Simulation summary

| Compound | System | Theory | Remark | Ground-state q_Bader(W) [e] | Final-state Bader charge of W, including the core-hole charge [e] | Range of initial-state W 4f7/2 core-level shifts among like atoms (max − min) [eV] |
|---|---|---|---|---|---|---|
| bare (110)-oriented tungsten surface | surface W atom (bonded to 10 W, and to N of the adsorbate; 0.1 Å above the adsorbate-free surface's top heavy atom; one of 2 alike) beside intact adsorbed NO, areal coverage of 0.88 per square nanometer | r2SCAN on r2SCAN+rVV10 geometries | at best metastable, as a reacted form is lower | 0.36 | -0.21 | 0.07 |